{"formula": "monoclinic Ba5Bi2O9(O2)", "sg": "C2", "xc": "HSE06", "theoretical E_gap [eV]": 2.7}
{"formula": "orthorhombic Ca3Au7Sn2Ge2", "sg": "Imm2", "xc": "r2SCAN", "theoretical E_gap [eV]": 0.0}
{"formula": "orthorhombic Rb3Li2F6", "sg": "Fmmm", "xc": "HSE06", "theoretical E_gap [eV]": 0.0}
{"formula": "orthorhombic PtSnSe", "sg": "Pca2_1", "xc": "HSE06", "theoretical E_gap [eV]": 0.7}